r²SCAN predicts that Ba2PtAl2 [R-3m] has a volume of 33.3 Å3/atom.

r²SCAN predicts that the 197Au Mössbauer spectrum of Ca2Pd3AuAs4 [P-4m2] has a quadrupole splitting ΔEQ of Au of -0.09 mm/s, an EFG Vzz (Au) of -0.86 ×10²¹ V/m² and an EFG asymmetry (Au) of 0.00.

r²SCAN gives the 193Ir Mössbauer parameters of monoclinic IrCu2 intermetallic [C2/m] a quadrupole splitting ΔEQ of Ir of 1.59 mm/s, an EFG Vzz (Ir) of 9.27 ×10²¹ V/m² and an EFG asymmetry (Ir) of 0.83.

r²SCAN gives the 197Au Mössbauer parameters of orthorhombic Ba2SrAu intermetallic [Cmcm] a quadrupole splitting ΔEQ of Au of -2.33 mm/s, an EFG Vzz (Au) of -20.2 ×10²¹ V/m² and an EFG asymmetry (Au) of 0.73.